[HSE06] an O vacancy in amorphous In-Hf-Zn oxide (In:Hf:Zn = 3:1:2), mean over 3 sites with 2 In + 2 Hf around the O site (remark: a learned potential made the glass; not checked against measurements; the RPA puts such levels lower in energy; some of its traps are shallow in r2SCAN, and may ionise in a larger cell; leaves out sites that trap nothing; at some sites another trap is over 1 eV lower): transition level below conduction band (+2/0, after any downhill hop at each charge) = -0.54 eV
[HSE06 on r²SCAN geometries] amorphous In-Zn-O with In:Zn = 1:3, O atom (bonded to 1 In and 3 Zn; to 1 In and 2 Zn without the defect; 3.13 Å from the defect) at an O vacancy with one H 3.7 Å away (charge -1; as H on metal; the missing O was bonded to 4 Zn; the metals nearest to the vacant site are Zn at 1.3 Å, Zn at 1.7 Å, Zn at 1.7 Å, Zn at 2.8 Å and In at 3.3 Å) (remark: such values missed their lab check; a learned potential made the glass; it may ionize in a larger cell; metals trap two of the electrons, and in HSE06 such forms are almost never as stable as charge +1; includes a lasting rearrangement of the glass): quadrupole coupling C_Q of ¹⁷O = 2.26 MHz
[PBEsol at r²SCAN's lattice] AlN (aluminum nitride), substitutional S impurity at the N site complexed with a substitutional Si impurity at the Al site, charge +1, Cs symmetry, atom: the defect's Si, with 3 N and 1 S as neighbours: single-atom (Einstein) wavenumber (stiffest axis, with all other atoms held) = 548 cm-1
[PBEsol on HSE06 geometries] 4H-silicon carbide, substitutional B impurity at the C site complexed with a substitutional P impurity at the C site, 4H polytype, charge +1, spin 1/2, on the quasi-cubic site of C and the quasi-cubic site of C, about C1 symmetry, nucleus: B with 4 Si at 1.93 to 2.01 Å, part of the defect and with the most spin: isotropic ¹¹B hyperfine coupling a = 10.3 MHz, axial ¹¹B hyperfine coupling b (A∥ = a + 2b) = 16.7 MHz, quadrupole coupling eQVzz/h of ¹¹B = 1.51 MHz, net spin on the atom (in its Voronoi cell) = 0.243 electrons
[r2SCAN] amorphous In-Zn-O with In:Zn = 1:5, In atom (bonded to 5 O; to 6 O without the defect; 2.47 Å from the defect) at an O vacancy (charge 0; the missing O was bonded to 2 In and 2 Zn; nearest metals In at 1.5 Å, Zn at 2.0 Å, In at 2.5 Å, Zn at 2.5 Å and Zn at 3.3 Å) (remark: not checked against measurements; a learned potential made the glass; includes a lasting rearrangement of the glass; with the core hole its sign may differ): initial-state In 1s binding-energy shift (relative to its element's mean in the defect-free film) = 0.18 eV, initial-state In 1s binding-energy shift (relative to the same atom without the defect) = 0.34 eV
[RPBE//rev-vdW-DF2] SiH2OC(CF3)(CHC(CF3)(O))/Rh(100) (remark: the same calculation in rev-vdW-DF2 missed its lab check; some starts fell apart, so it may be short-lived): formation energy (against H2O(g), CH4(g), SiH4(g), HF(g) and H2(g)) = 10.24 eV
[DD-PBE0 on HSE06 geometries] HfZrO4 (Pc), Sc on Hf's site, polar orthorhombic phase, Hf and Zr in alternate (001) planes, charge 0, spin 1/2, about C1 symmetry, nucleus: O with 2 Hf at 2.03 to 2.22 Å and 1 Zr at 2.16 Å, 2.58 Å from the atom with the most spin (remark: a lower, rearranged state exists): isotropic ¹⁷O hyperfine coupling a = -13.5 MHz, axial ¹⁷O hyperfine coupling b (A∥ = a + 2b) = -15.9 MHz, quadrupole coupling eQVzz/h of ¹⁷O = 2.00 MHz, net spin on the atom (in its Voronoi cell) = 0.093 electrons
[DD-r²SCAN] beta-Ga2O3 (C2/m), Ca on Ga's site next to a vacancy of O, on the O site with 3 Ga neighbours at a mean 1.91 Å and the Ga site with 6 O neighbours at a mean 2.00 Å, net spin 1 μB at charge +2 and 0 μB at charge +1, in a metastable form at charge +2 (remark: such values missed their lab check): relaxation energy (charge +2, from the geometry of charge +1) = 1.22 eV, Huang Rhys factor (charge +2, from the geometry of charge +1) = 36, effective phonon energy (charge +2, along the +2/+1 configuration coordinate) = 29 meV, relaxation energy (charge +1, from the geometry of charge +2) = 1.45 eV, Huang Rhys factor (charge +1, from the geometry of charge +2) = 38, effective phonon energy (charge +1, along the +2/+1 configuration coordinate) = 33 meV